tetragonal Ba2SrCaTi4O12 [I4/mmm] was studied in DFT (LDA), where its calculated density equals 5.576 g cm⁻³, its ⟨d_NN⟩ equals 2.086 Å, its a-axis lattice constant equals 5.493 Å, its cell parameter along the c axis equals 15.51 Å, its average bond length from Sr to its 12 closest atoms equals 2.710 Å and its average bond length from Ca to its 12 closest atoms equals 2.700 Å.

Within DFT (r2SCAN), AgSbS3 [C2/m] is found to have a calculated density of 4.192 g cm⁻³, a ⟨d_NN⟩ of 2.402 Å, an a-axis lattice constant of 12.13 Å, a cell parameter along the b axis of 6.893 Å, a cell parameter along the c axis of 7.732 Å and a cell angle beta (conventional cell) of 127.0 °.

monoclinic PbSi5C6 [Cm] was studied in DFT (r2SCAN), where its calculated density equals 5.081 g cm⁻³, its ⟨d_NN⟩ equals 1.905 Å, its a-axis lattice constant equals 13.91 Å, its cell parameter along the b axis equals 3.174 Å, its cell parameter along the c axis equals 6.383 Å and its cell angle beta (conventional cell) equals 103.3 °.

Within DFT-PBE, tetragonal Ge3C [P-4m2] is found to have a calculated density of 5.452 g cm⁻³, a ⟨d_NN⟩ of 2.189 Å, an average bond length from Ge to its 4 closest atoms of 2.302 Å and an average bond length from C to its 4 closest atoms of 2.122 Å.

Within DFT-PBEsol, Ca6As2ICl2Br3 [Pmm2] is found to have a calculated density of 3.424 g cm⁻³, a ⟨d_NN⟩ of 2.871 Å, an a-axis lattice constant of 5.750 Å, a cell parameter along the b axis of 5.919 Å, a cell parameter along the c axis of 11.80 Å and an average bond length from Cl to its 4 closest atoms of 2.892 Å.

Within DFT-PBE, cubic Hf4CN3 [Pm-3m] is found to have a calculated density of 13.33 g cm⁻³, a ⟨d_NN⟩ of 2.287 Å, an a-axis lattice constant of 4.573 Å, an average bond length from N to its 6 closest atoms of 2.287 Å and an average bond length from C to its 6 closest atoms of 2.287 Å.

Within DFT-PBEsol, tetragonal ScGe2NbO8 [I-4m2] is found to have a calculated density of 5.089 g cm⁻³, a ⟨d_NN⟩ of 1.802 Å, an a-axis lattice constant of 6.572 Å, a cell parameter along the c axis of 6.211 Å and an average bond length from Ge to its 4 closest atoms of 1.750 Å.

Within DFT-PBEsol, hexagonal Ta3Co3Ge2Si [P-62m] is found to have a calculated density of 12.22 g cm⁻³, a ⟨d_NN⟩ of 2.437 Å, an a-axis lattice constant of 6.188 Å, a cell parameter along the c axis of 3.661 Å and an average bond length from Ta to its 15 closest atoms of 2.872 Å.